Computed values

According to r2SCAN+rVV10, the reaction OH* + Hacac → acac* + H2O (Hacac = acetylacetone (enol)) on amorphous TiO2 with 4.1 OH per nm² (1.46 nm² cell) (remark: one patch of a glass that a learned potential made) has a H–O separation at the saddle point for the bond that forms of 1.31 Å, a Ti–O separation at the saddle point for the bond that forms of 2.32 Å, an O–H separation at the saddle point for the bond that breaks of 1.11 Å, a Ti–O separation at the saddle point for the bond that breaks of 1.94 Å and a TS imaginary frequency (lower bound) of 100 1/cm. According to scalar-relativistic Hartree-Fock, a single gas-phase pair of neutral B and Mo atoms (zero of energy at infinitely separated atoms, lowest electronic state obtained) (remark: not checked against measurements) has a pair potential V(r) at r = 1.5 Å of 3.533 eV and a pair potential V(r) at r = 1.6 Å of 2.302 eV. At the r2SCAN+rVV10//rev-vdW-DF2 level, the surface reaction MoO(CH₃)Cl₃_ads → MoOCl₃_ads + CH₃_ads over Mo(321) (remark: this method puts whole depositions too far uphill) shows an energy change of the surface reaction, each species adsorbed on its own of -1.23 eV. At the DFT-r2SCAN level, an In atom (bonded to 4 O; 2.98 Å from the defect) at an O vacancy (charge +2; the missing O was bonded to 1 In and 2 Ga; nearest metals Ga at 1.9 Å, Ga at 2.0 Å, In at 2.6 Å, In at 3.0 Å and Zn at 3.5 Å) in amorphous InGaZnO₄ with a low mass density of 5.24 g cm⁻³ (remark: not checked against measurements; a learned potential made the glass; without the cell's charged background, about 0.2 eV higher per unit of positive charge; with the core hole its sign may differ) shows an initial-state contribution to the In 1s binding energy shift from the average over In atoms in the defect-free film of 0.46 eV and an initial-state In 1s core-level binding energy shift relative to the same atom in the defect-free structure of 0.46 eV. At the HSE06 on r2SCAN geometries level, F-43m InAs with [Sn_In] = 1.1×10²¹ cm⁻³ (6.25% of In sites) (periodically repeated neutral impurity, at the pure host's r2SCAN+rVV10 lattice constants, SOC not included) (remark: not checked against measurements) shows a free-electron-to-donor ratio n/ND of 1 and a theoretical bandgap of the undoped material of 0.377 eV. According to DFT-r2SCAN, TaN in P-6m2 (remark: not checked against measurements) has a bulk ballistic conductance per unit area along [0001] at 300 K of 0.0236 ×10¹⁵ S/m². At the B2GP-PLYP-D3(BJ)//ωB97X-D3(BJ) level, gaseous FeH(CO)3⁺ (triplet, cation of: tricarbonylhydridoiron) (remark: the singlet is spin-contaminated, so the true gap is probably about twice this) shows an electronic energy difference (singlet minus triplet) of 0.55 eV. According to RPBE on r2SCAN geometries, vacancy-assisted Ag migration in MoSi₂ in I4/mmm (Mo sublattice, paired with V_Mo, rich limits at the elemental references or the onset of spontaneous vacancy formation, other compounds not considered) (remark: the same calculation in r2SCAN missed its lab check; may not be converged with the cell's size; an upper bound; diffusion in real samples may be far faster) has a diffusion activation energy at the equilibrium vacancy concentration under Mo-rich conditions of 9.24 eV and a diffusion activation energy at the equilibrium vacancy concentration under Si-rich conditions of 7.86 eV. At the r2SCAN on r2SCAN+rVV10 geometries level, an N atom (in C12H31MoN4; bonded to 2 C and Mo; N-C 1.45 to 1.46 Å, N-Mo 1.96 Å) of the adsorbed product of the step O-H* + Mo(NtBu)2(NMe2)2 → O-Mo(NtBu)(NHtBu)(NMe2)2* on α-cristobalite SiO2(101) with 4.9 single silanols per nm² (coverage 0.61 per nm²) (remark: the product may have lower forms) shows a Bader atomic charge q(N) in the electronic ground state of -1.20 e, a Bader charge of N with the core hole (hole charge included) of -1.16 e and a Bader electron gain ΔN of the adsorbate in response to core ionization (overestimates the transferred charge) of 0.10. At the r2SCAN on r2SCAN+rVV10 geometries level, an F atom (bonded to Zr) of intact adsorbed ZrF4 on hydroxylated alpha-phase Al₂O₃ (0001) with 15.3 × 10¹⁴ bridging OH groups per cm² (surface coverage 0.73 nm⁻²) shows a Bader atomic charge q(F) in the electronic ground state of -0.69 e, a Bader charge of F with the core hole (hole charge included) of 0.04 e and a Bader electron gain ΔN of the adsorbate in response to core ionization (overestimates the transferred charge) of 0.18. At the ωB97M-V//ωB97X-D3(BJ) level, the gas-phase release of a singly charged iodine cation from SnClI⁺ to form SnCl (remark: not checked against measurements) shows a dissociation energy D_0 of 3.74 eV. According to r2SCAN+rVV10 with HSE06 band edges, a Ni-on-B substitution (Ni_B) in h-BN (at the chemical-potential limit giving the lowest formation energy, Δμ(Ni) = 0 eV, Δμ(B) = -1.77 eV (elemental references)) (remark: not converged with the cell's size; an unsure finite-size correction; not checked against measurements) has a formation energy at the VBM for charge state -3 of 19.22 eV. At the r2SCAN+rVV10 level, Si-doped polar orthorhombic ZrO₂ (Pca2₁) with Si on 6.25% of cation sites (zero pressure, one Zr₃₀Si₂O₆₄ SQS) (remark: not checked against measurements) shows an a of 5.306 Å, a b of 5.049 Å and a cell length c of 5.061 Å. At the transition-state theory on ωB97M-V//r2SCAN+rVV10 level, the reaction O-H* + HfCp2Me2 → O-Hf(C5H5)Me2* + CpH (HfCp2Me2 = bis(cyclopentadienyl)dimethylhafnium) at a full inhibitor layer of bis(dimethylamino)dimethylsilane (bound by SiMe2(NMe2)2 + H* → SiC4H12N* + C2H7N; 1.7 per nm²) on a-HfO₂ with an OH site density of 6.7 sites/nm² (in-plane cell area 1.19 nm², pressure of the gas 10 Pa) (remark: not checked against measurements; an upper limit; from a constrained structure, not a true saddle; includes a rearrangement of the surface; one patch of a glass that a learned potential made; the true top may be higher; with estimated vibrations) shows a log10(k/s⁻¹) from the adsorbed state at 250 °C of -12.7. According to RPBE//r2SCAN+rVV10, the etch step (*Si)2(*SiF)Si• + Cl2(g) → (*Si)2(*SiF)SiCl + Cl(g) (the dangling bond taking Cl from Cl2) on Si(100)(2×1)-F, one F atop each dimer atom (1.18 nm² slab cell) (remark: not checked against measurements; other bonds change too; without the halogen atom's spin-orbit coupling) has a net reaction energy including product desorption, relative to the separated reactants of -1.23 eV. At the a collision-limit estimate on PBE0-D3(BJ) level, the gas-phase reaction Sr(NEtMe)2 → Sr(NEtMe) + NEtMe (remark: not checked against measurements) shows an upper limit of log10 k∞ (k∞ in s⁻¹) at 200 °C of -6.9, an upper limit of log10 k∞ (k∞ in s⁻¹) at 300 °C of -2.2 and an upper limit of log10 k∞ (k∞ in s⁻¹) at 400 °C of 1.1.